Calculated properties

[r2SCAN+rVV10] SrHgPaCl₆ [P3̄1c]: ΔE to next VB (same spin) = 0.00 eV, depth of the opposite-spin valence-band top below the VBM = 0.81 eV